| Formula | Case | Method | Remark | Reaction energy for chemisorption from the gas, with reaction at the surface (negative = exothermic) [eV] |
|---|---|---|---|---|
| O3 adsorbed on a bare InAs(110) slab | coverage 0.64 per nm², reacted: split into O2 (on As and In) and O (on As and In), 1 O-O bond opened | r²SCAN+rVV10 | this method missed its lab check; other products may be lower | -4.59 |
| AlMe2(OiPr) adsorbed on fluorinated bixbyite In2O3(111), with 3.4 bridging F per nm² | coverage 0.56 per nm², reacted: split into AlC4H10O (on F, In and O) and CH3 (on O), 1 Al-C bond opened | rev-vdW-DF2//r²SCAN+rVV10 | not checked against measurements; electrons probably enter the slab's conduction band, so it's sensitive to the cell and method; counts from the monomer, though the vapour can be largely dimers; other products may be lower | -3.48 |
| Cl2 adsorbed on bare Pd(111) | coverage 0.95 per nm², reacted: split into 2 × Cl (on Pd), 1 Cl-Cl bond opened | vdW-DF2 | the same calculation in r2SCAN+rVV10 missed its lab check | -3.16 |
| atomic N adsorbed on GaN(10-10), with one NH2 on each top Ga and one H on each top N | coverage 1.01 per nm², reacted: N2H2 (with NH2 from the surface, on Ga) | r²SCAN+rVV10 | not checked against measurements; other products may be lower | -2.56 |
| TaCl5 adsorbed on bare θ-TaN(0001), ending in Ta | coverage 1.12 per nm², reacted: split into TaCl3 (on Ta) and 2 × Cl (on Ta), 2 Ta-Cl bonds opened | r²SCAN+rVV10 | this method missed its lab check; the surface is metastable, as it has a lower form; other products may be lower | -7.41 |
| SiMe3(NMe2) adsorbed on α-cristobalite SiO2(101) with 4.9 OCH3 per nm² | coverage 0.61 per nm², reacted: split into SiC3H9 (on O) and C3H9N (with CH3 from the surface, unbound), 1 Si-N bond opened | RPBE-D3//r²SCAN+rVV10 | not checked against measurements; other products may be lower | -1.63 |